Computed values

Formula, Symmetry, System, Method, DOS near E_F (about ±0.4 eV) [states/eV per atom]
TaNbCN, P6_3mc, "neutral C-site vacancy, 32-atom simulation cell", TM, 0.325